First-principles data

Al5As2P2Sb (Imm2) by LDA (remark: doubtful: it includes the strain energy of another functional's geometry) → energy of mixing from Al5As4Sb and Al5P4Sb in the Imm2 structure 2.493 meV/atom